Computed values

Calculations on tetragonal TeO2F2 in No. 123 with r²SCAN+rVV10 (remark: has imaginary modes) yield a minimum phonon frequency (negative if imaginary) of -216 cm^-1, a maximum phonon frequency of 1023 cm^-1 and a highest LO phonon frequency at Γ of 1017 cm^-1.
With DFT-r2SCAN, we obtain for LaCuW2O8 in P-1 (remark: has imaginary modes) a minimum phonon frequency (negative if imaginary) of -52 cm^-1, a maximum phonon frequency of 921 cm^-1 and a highest LO phonon frequency at Γ of 921 cm^-1.